Computed values

According to r2SCAN meta-GGA, Al3IrTa2 (space group P6_3/mmc, hexagonal) has a room-temperature resistivity of 44.9 μΩ cm.

According to r2SCAN meta-GGA, YZrAs2 (space group R-3m) has a room-temperature resistivity of 26.9 μΩ cm.

At the r2SCAN meta-GGA level, CoZr3Si3 (space group Cmcm, orthorhombic) shows a room-temperature resistivity of 25.2 μΩ cm.